DFT results

formula	space group	case	theory	result
orthorhombic B6NbV4	Cmmm	tantalum-for-vanadium substitution (Ta_V) (site 2 of 2), 1 in every 16 substituted	DFT (PBEsol)	lattice constant a 3.007 Å; lattice constant b 21.39 Å; lattice constant c 3.102 Å; mean distance from the doped site to its 7 nearest neighbours 2.318 Å; change in volume per atom 1.229 %
tetragonal CoNi2Pt (100)	I4/mmm	9.0 Å thick layer	optB88-vdW	density of states within about 0.2 eV of the Fermi level 1.380 states/eV per atom; spin polarisation near the Fermi level -73.84 %; largest spin moment on one atom 1.921 μB